At the r2SCAN meta-GGA level, the (10-11) surface of Ru4Rh in P-3m1 (9.3 Å film) shows a surface formation energy of 3.2 J m-2.
At the r2SCAN meta-GGA level, Pd3PtS8 in C2/m shows a mean density of states in a window of roughly ±0.4 eV centred on EF of 0.522 states/eV per atom.
At the HSE06 hybrid DFT level, a (001) slab of ScGe in #141 (film thickness 10.0 Å) shows a work function of 2.8 eV.
At the r2SCAN+D3(BJ) level, a neutral Ti-on-Pd antisite defect (TiPd) in Ti2PdCu2 in #129 (cell size N_atoms = 40) shows a mean density of states in a window of roughly ±0.4 eV centred on EF of 0.644 states/eV per atom.
According to r2SCAN meta-GGA, a neutral Pt vacancy in CuPtSb in F-43m (24-atom cell, from the pure elements) has a formation enthalpy of 1.3 eV.
At the HISS level, a neutral C interstitial in Ti2C in P-3m1 (27-atom cell) shows a mean density of states in a window of roughly ±0.4 eV centred on EF of 0.421 states/eV per atom.
At the HSE06+D3 level, a two-dimensional (2D) nanosheet of LiH2N in #15 (layer count 3) shows an electron effective mass of 0.64 m_0.
According to TASK, TmAu2 in #139 has a total magnetic moment per atom of 0.5 μB per atom.